DFT results

Within r2SCAN, one impact of a neutral 25 eV Xe atom on reconstructed F-terminated a-SiO₂ surface (incident along the surface normal, aim point 0.1 Å from the topmost Si, trajectory 0.89 Å from F (0.8 Å above the top) and 0.10 Å from Si (0.4 Å below the top), T = 0 K, at peak force on the projectile) (remark: not checked against measurements; one trajectory, not a mean; a learned potential made the glass) is found to have a potential energy change ΔE_pot from the resting slab and far-off projectile of 10.80 eV.